Formula & Symmetry & System & Method & Result & experiment \\
\hline
Ba2Ti3Se8 (110) surface & C2/m & 19.8 Å slab & HSE06 hybrid DFT & computed smallest valence-to-conduction band gap at the same k-point 1.501 eV & - \\
Y3CBi & P6_3/mmc & - & SevenNet-l3i5 (machine-learned potential) & arithmetic mean of the Voigt and Reuss shear moduli 10.48 GPa; aggregate Young's modulus Y (VRH) 29.71 GPa; C11 100.3 GPa; C12 44.74 GPa; C13 34.35 GPa; C33 114.8 GPa & - \\
scheelite-type BaMoO4 & I41/a & - & GW (G0W0 from r2SCAN) & computed Eg 6.65 eV & optical gap 4.3 eV (scheelite, powder, solid-state synthesis at 900 C, crystallite size 154 nm, UV-Vis absorption) \\
V2MoO6 & P4_2/mnm & - & DFT (PBEsol) & density of electronic states g(E) within roughly 0.4 eV on either side of the Fermi level 0.599 states/eV per atom & - \\